{"formula": "MgFeBr4", "sg": "C2/m", "xc": "r2SCAN+U+rVV10", "average Bader charge of Mg [e]": 1.71, "average Bader charge of Fe [e]": 1.25, "average Bader charge of Br [e]": -0.74}
{"formula": "filled skutterudite NdOs₄As₁₂", "xc": "r²SCAN", "average Bader charge of Nd [e]": 1.75, "average Bader charge of Os [e]": -0.13, "average Bader charge of As [e]": -0.10}
{"formula": "Ca6In2NS", "sg": "Fm-3m", "xc": "r2SCAN+rVV10", "average Bader charge of Ca [e]": 1.34, "average Bader charge of In [e]": -2.18, "average Bader charge of N [e]": -2.08, "average Bader charge of S [e]": -1.64}
{"formula": "NiPt₄Zn₅", "sg": "P4/mmm", "xc": "r²SCAN", "average Bader charge of Ni [e]": -0.23, "average Bader charge of Pt [e]": -0.67, "average Bader charge of Zn [e]": 0.58}